First-principles data

Crystal & Space group & System & Method & Remark & Result \\
\hline
LaV3O9 & P21/m & O vacancy, site 2e at 0.07 0.25 0.35, in the growth that favours it most & r²SCAN with HSE06 band edges & further charges may be stable & ΔE$_{f}$(q = +2) with the Fermi energy at the VBM -3.31 eV; ΔE$_{f}$(q = +1) with the Fermi energy at the VBM -0.82 eV; ΔE$_{f}$(q = 0) with the Fermi energy at the VBM 2.75 eV \\
ZnTi$_{6}$N$_{4}$ & Cmcm, #63 & - & DFT-r2SCAN & - & first-neighbor distance r(Ti–N) 2.00 Å; first-neighbor distance r(Zn–Ti) 2.54 Å \\
Ti$_{0.233}$Ta$_{0.767}$C & Fm$\bar{3}$m, #225 & chemically disordered alloy & DFT-r2SCAN & - & average volume per atom 11 Å³/atom \\
KNd$_{2}$CuS$_{4}$ & Cmcm, #63 & (001) surface plane, outermost layer a half layer of KCuS, subsurface S, from the bulk band edges & DFT-HSE06 & 4f levels left out & electron affinity 3.7 eV \\
AuAsO$_{4}$ & C2/c, #15 & Mo dopant on an As site & DFT-HSE06 & - & (+/0) thermodynamic transition level above the valence band edge 2.24 eV; (+/0) thermodynamic transition level below the conduction band edge 1.48 eV; (0/−) thermodynamic transition level above the valence band edge 3.42 eV; (0/−) thermodynamic transition level below the conduction band edge 0.30 eV \\
Al$_{2}$Sn(BO$_{3}$)$_{2}$F$_{2}$ & I4$_{1}$/amd, #141 & interstitial H atom & r²SCAN with HSE06 band edges & - & (+/−) thermodynamic transition level above the valence band edge 2.96 eV; (+/−) thermodynamic transition level below the conduction band edge 2.37 eV \\
Ag$_{3}$BiO$_{3}$ & I4$_{1}$, #80 & Co dopant on a Bi site, site 8b, x/a = 0.1, y/b = 0.78, z/c = 0.63 & r²SCAN with HSE06 band edges & further charges may be stable & (+/0) thermodynamic transition level above the valence band edge 0.34 eV; (+/0) thermodynamic transition level below the conduction band edge 2.27 eV; (0/−) thermodynamic transition level above the valence band edge 1.38 eV; (0/−) thermodynamic transition level below the conduction band edge 1.23 eV; (−/3−) thermodynamic transition level above the valence band edge 2.48 eV; (−/3−) thermodynamic transition level below the conduction band edge 0.14 eV \\
SrAg$_{5}$ & P6/mmm, #191 & (10$\bar{1}$1) surface plane, outermost layer a half layer of Ag, subsurface Ag and Ag & DFT-r2SCAN & - & vacuum work function 4.0 eV \\
SrMgSbF & P4/nmm, #129 & (102) surface plane, outermost layer MgF, subsurface Sb & DFT-r2SCAN & - & occupied surface-state energy relative to the VBM 0.43 eV; isotropic part of the surface stress tensor (positive for tension) 0.8 N/m \\
BiRhSe & P2$_{1}$3, #198 & neutral Se vacancy, selenium chemical potential at its upper limit & DFT-r2SCAN & - & formation energy before relaxation 3.39 eV; net moment change 0.0 Bohr magnetons \\
Heusler Ru$_{2}$TiSn & - & (111) surface plane, outermost layer a half layer of Ti, subsurface Ru, from the bulk band edges & DFT-r2SCAN & - & electron affinity 2.8 eV \\
Cd5ZnO6 & C2/m & (11-1) surface, ending in O over 2 Cd & DFT-r2SCAN & - & displacement of surface oxygen atoms away from the middle of the slab -0.14 Å \\
ε-bismuth sesquioxide & Pccn, #56 & Eu dopant on a Bi site, at the chemical potential limit most favorable to the defect & r²SCAN with HSE06 band edges & - & ΔE$_{f}$(q = +2) with the Fermi energy at the VBM 1.43 eV; ΔE$_{f}$(q = +1) with the Fermi energy at the VBM 1.29 eV; ΔE$_{f}$(q = 0) with the Fermi energy at the VBM 1.23 eV; ΔE$_{f}$(q = -1) with the Fermi energy at the VBM 3.52 eV; ΔE$_{f}$(q = -2) with the Fermi energy at the VBM 7.18 eV \\
Cs$_{2}$YbCl$_{4}$ & I4/mmm, #139 & (110) surface plane, outermost layer a half layer of Cl, subsurface Cs$_{2}$YbCl$_{2}$, from the bulk band edges & DFT-HSE06 & - & electron affinity 1.5 eV \\
Al4Co2IrNi & R-3m, no. 166 & neutral Al vacancy defect, Wyckoff position 6c at (0, 0, 0.37), Al-rich limit & DFT-r2SCAN & ends as Co on Al's site beside a vacancy of Co & defect formation enthalpy ΔH$_{f}$ 2.7 eV \\
lithiowodginite (LiTa$_{3}$O$_{8}$) & - & interstitial Li & DD-RSH-CAM & further charges may be stable & (+/0) thermodynamic transition level above the valence band edge 5.46 eV; (+/0) thermodynamic transition level below the conduction band edge 0.62 eV \\
A15 Mo$_{3}$Pt & - & (110) surface plane, outermost layer a half layer of Pt, subsurface Mo & DFT-r2SCAN & - & isotropic part of the surface stress tensor (positive for tension) 2.7 N/m \\
Hf$_{2}$CN & R$\bar{3}$m, #166 & (0001) surface plane, outermost layer a half layer of N, subsurface Hf & DFT-r2SCAN & - & surface energy σ 2.9 J/m^2 \\
Ta2NbO7F & Cmmm & (120) surface, ending in O over TaO, from the bulk band edges & DFT-r2SCAN & - & ionization energy 7.0 eV \\
Cu2MgSiTe3S & Cm, monoclinic & (001) surface, terminated by half a layer of Cu over Te, from the bulk band edges & DFT-HSE06 & - & electron affinity 3.4 eV \\
BaZr$_{0.5}$Si$_{0.5}$(PO$_{4}$)$_{2}$ & C2/m, #12 & chemically disordered alloy & DFT-HSE06 & - & calculated E$_{g}$ (with SOC) 6.23 eV \\
AgAlGeO4 & I-4 & (100) surface, ending in half a plane of O over O & DFT-r2SCAN & - & displacement of surface oxygen atoms away from the middle of the slab -0.05 Å \\
Zr$_{4}$CO & P2/m, #10 & (100) surface plane, outermost layer 2 Zr, subsurface CO & DFT-r2SCAN & - & isotropic part of the surface stress tensor (positive for tension) 1.0 N/m \\
boron nitride & F$\bar{4}$3m, #216 & Be dopant on a B site complexed with a S dopant on a N site & PBE0 & - & complex binding energy for (Be$_{B}$-S$_{N}$)$^{0}$ formed from Be$_{B}^{-}$ + S$_{N}^{+}$ (positive = bound) 0.78 eV \\
La$_{6}$SbP$_{2}$Se$_{3}$ & C2/m, #12 & (11$\bar{2}$) surface plane, outermost layer La$_{6}$SbP$_{2}$Se$_{3}$, subsurface La$_{6}$SbP$_{2}$Se$_{3}$ & r²SCAN+rVV10 & - & vacuum work function 2.8 eV \\
LuV$_{0.125}$Ni$_{0.875}$O$_{3}$ & Pnma, #62 & chemically disordered alloy & r²SCAN+U & - & average volume per atom 10 Å³/atom \\
α-LiAlSi$_{2}$O$_{6}$ & - & Al vacancy & r²SCAN with HSE06 band edges & - & zero-phonon line (ZPL) for electron capture at q = -2 3.92 eV; lattice reorganization energy λ (e⁻ capture, initial q = -2) 1.97 eV; average phonon energy ⟨ħω⟩ for electron trapping at a defect of charge -2 71 meV; classical barrier height E$_{b}$ for radiationless electron capture at defect charge -2 0.48 eV; peak photon energy emitted if electron capture by the -2 charge state is radiative 1.95 eV; spectral width of the emission at T = 300 K (e⁻ capture, initial q = -2) 0.94 eV \\
MgZnS2 & Pmc21 & (100) surface, ending in ZnS over MgS, from the bulk band edges & DFT-HSE06 & - & electron affinity 3.5 eV \\
HgGa$_{2}$Se$_{2}$ & R$\bar{3}$m, #166 & (0001) surface plane, outermost layer a half layer of Hg, subsurface Se & r²SCAN+rVV10 & - & surface energy σ 0.3 J/m^2 \\
CdZn2Te3 & Cc & Te vacancy, site 4a at 0.13 0.26 0.87 & DD-RSH-CAM & further charges may be stable & (2+/0) thermodynamic transition level above the valence band edge 0.99 eV; (2+/0) thermodynamic transition level below the conduction band edge 1.46 eV; (0/2−) thermodynamic transition level above the valence band edge 1.79 eV; (0/2−) thermodynamic transition level below the conduction band edge 0.67 eV \\
KNaLaNbO$_{5}$ & P4/nmm, #129 & La vacancy & r²SCAN with HSE06 band edges & - & (2+/+) thermodynamic transition level above the valence band edge 0.85 eV; (2+/+) thermodynamic transition level below the conduction band edge 4.22 eV; (+/0) thermodynamic transition level above the valence band edge 0.96 eV; (+/0) thermodynamic transition level below the conduction band edge 4.11 eV; (2−/3−) thermodynamic transition level above the valence band edge 2.03 eV; (2−/3−) thermodynamic transition level below the conduction band edge 3.04 eV \\
BiTa$_{3}$O$_{9}$ & P2$_{1}$/m, #11 & (10$\bar{2}$) surface plane, outermost layer 2 O, subsurface 2 O and O & DFT-r2SCAN & - & displacement of surface oxygen atoms away from the middle of the slab -0.10 Å \\